Simulation summary

Calculations on HgSeTa8 in P4mm, #99 (compare: mixture) with PBEsol against the same mixture yield a formation energy with respect to competing phases (PBEsol) of 70 meV atom⁻¹. With PBEsol against the same mixture, we obtain for Li2PtS2 in Immm, #71 (compare: mixture) a formation energy with respect to competing phases (PBEsol) of 109 meV atom⁻¹. Calculations on GaOs2Ti in Fm-3m, #225 (compare: mixture) with PBEsol against the same mixture yield a formation energy with respect to competing phases (PBEsol) of 66 meV atom⁻¹. With PBEsol against the same mixture, we obtain for B2Co2Sc in I4/mmm, #139 (compare: mixture) a formation energy with respect to competing phases (PBEsol) of -14 meV atom⁻¹. Calculations on Ni3SiV2 in R-3m, #166 (compare: mixture) with PBEsol against the same mixture yield a formation energy with respect to competing phases (PBEsol) of 46 meV atom⁻¹. Calculations on AsF6Na3 in C2/m, #12 (compare: mixture) with PBEsol against the same mixture yield a formation energy with respect to competing phases (PBEsol) of 37 meV atom⁻¹. Calculations on B2MnSm in Pnma, #62 (compare: mixture) with PBEsol against the same mixture yield a formation energy with respect to competing phases (PBEsol) of 115 meV atom⁻¹. With PBEsol against the same mixture, we obtain for SrCa2WO6 in R3 (compare: mixture) a formation energy with respect to competing phases (PBEsol) of 33 meV atom⁻¹. With PBEsol against the same mixture, we obtain for B2Fe2Y in I4/mmm, #139 (compare: mixture) a formation energy with respect to competing phases (PBEsol) of -75 meV atom⁻¹. With PBEsol against the same mixture, we obtain for AsKLi6Se2 in R-3m, #166 (compare: mixture) a formation energy with respect to competing phases (PBEsol) of 24 meV atom⁻¹. With PBEsol against the same mixture, we obtain for B2Ru3Tm in P6/mmm, #191 (compare: mixture) a formation energy with respect to competing phases (PBEsol) of 32 meV atom⁻¹. With PBEsol against the same mixture, we obtain for CdPbSe4Tl2 in C2, #5 (compare: mixture) a formation energy with respect to competing phases (PBEsol) of 58 meV atom⁻¹.